FeNi₃Ge₄ (Pm, monoclinic), dilute As impurity | DFT-r2SCAN | dilute heat of solution of As: -0.22 eV | enthalpy of dissolution per As atom at saturation: -0.05 eV | relaxation volume of the As solute: -0.4 Å3 | ΔH_sol(saturation) − ΔH_sol(elemental reference): 0.17 eV
CoNiSi₂ (P2₁, monoclinic), dilute As impurity | DFT-PBEsol | dilute heat of solution of As: 1.19 eV | enthalpy of dissolution per As atom at saturation: 1.34 eV | relaxation volume of the As solute: 3.8 Å3 | ΔH_sol(saturation) − ΔH_sol(elemental reference): 0.15 eV
CoNi₃Si₄ (P2₁/m, monoclinic), dilute As impurity | DFT-r2SCAN | dilute heat of solution of As: 0.30 eV | enthalpy of dissolution per As atom at saturation: 0.46 eV | relaxation volume of the As solute: 3.5 Å3 | ΔH_sol(saturation) − ΔH_sol(elemental reference): 0.17 eV